Simulation summary

Q: What does r2SCAN give for TaCoNi$_2$ (space group Cmcm)?
A: The modulus of rigidity (G) is 106 GPa and the modulus of elasticity in tension is 274 GPa.

Task: estimate the r2SCAN result for Ba12Al14O33 (space group P1).
Answer: modulus of rigidity (G) 41 GPa and modulus of elasticity in tension 105 GPa

Q: What does r2SCAN+rVV10 give for RbTmZrSe$_4$ (space group P$\bar{1}$)?
A: The modulus of rigidity (G) is 17 GPa and the modulus of elasticity in tension is 43 GPa.

Q: What does r2SCAN give for Sc$_2$HfTaRu$_4$ (space group R$\bar{3}$m)?
A: The modulus of rigidity (G) is 102 GPa and the modulus of elasticity in tension is 261 GPa.

Task: estimate the r2SCAN result for MgAl$_2$GeO$_6$ (space group R3).
Answer: modulus of rigidity (G) 137 GPa and modulus of elasticity in tension 343 GPa

Q: What does r2SCAN give for HfW3N6 (space group P63/mcm)?
A: The modulus of rigidity (G) is 145 GPa and the modulus of elasticity in tension is 362 GPa.

Task: estimate the r2SCAN+rVV10 result for NiPdP$_4$ (space group P2/c).
Answer: modulus of rigidity (G) 71 GPa and modulus of elasticity in tension 178 GPa

Task: estimate the r2SCAN+rVV10 result for Nd3Cu3Sb4 (space group I-43d).
Answer: modulus of rigidity (G) 56 GPa and modulus of elasticity in tension 137 GPa